First-principles data

Formula; Case; Method; Distance between the central Ge and the leaving N [Å]; Magnitude of the unstable-mode frequency [cm-1]; Incipient Ge–F bond length [Å]; Entering group–reaction centre–leaving group angle [deg]
second transition state in the aqueous cleavage of the Ge-N bond of Ge(OH)3-NH2 (a cluster model of the oxidised surface of a nitride of Ge) by HF2⁻; "3 further explicit waters, etchant at 1 mol/L, associative path; at this point: Ge-F forms"; B3LYP-D4/C-PCM; 2.055; 130; 2.488; 89